Computed values

1. V2NbTa2C5 [R-3m], N substituting for C (next to 3 Nb and 3 V), 1 in 20: DFT-r2SCAN (remark: doubtful: the cells may differ in a second way, such as a distortion that only some of them made, so their differences needn't come from the stated change) density of states within about 0.4 eV of the Fermi energy 0.366 states/eV per atom
2. Fe6AlSi [P4/mmm], Ga substituting for Si, 1 in 4: DFT-r2SCAN density of states within about 0.4 eV of the Fermi energy 0.432 states/eV per atom, spin polarization ratio near the Fermi energy -20.21 %, total spin magnetic moment of the cell 57.59 μB, highest spin magnetic moment among all atomic sites 2.602 μB